RPBE//rev-vdW-DF2 gives CH3C(O)CHCCHC* → CH2C(O)CHCCHC* + H* on Ru(0001) an activation barrier from the adsorbed reactant of 0.63 eV.
r2SCAN+rVV10//rev-vdW-DF2 predicts that MoO2Br2(a) → MoO2Br(a) + Br(a) on the Mo(110) surface with a preadsorbed bromine density of 5.3 atoms/nm² (1.12 nm² cell) (remark: the same calculation in rev-vdW-DF2 missed its lab check on clean surfaces' barriers; the layer rearranges into a higher form than its reference, and a lower one may exist; the barrier may be too high, as the path starts above the reactants' lowest state) has an activation barrier from the adsorbed reactant of 0.50 eV.
r2SCAN+rVV10//rev-vdW-DF2 gives CF3CO* → CF2CO* + F* on Ir(211) (remark: the same calculation in rev-vdW-DF2 missed its lab check) an activation barrier from the adsorbed reactant of 1.23 eV.
optB88-vdW//rev-vdW-DF2 predicts that splitting of CHCCCHCHC* into co-products CCHCHC* and CHC* on the (211) face of rhodium (remark: the same calculation in rev-vdW-DF2 missed its lab check) has an activation barrier from the adsorbed reactant of 1.18 eV.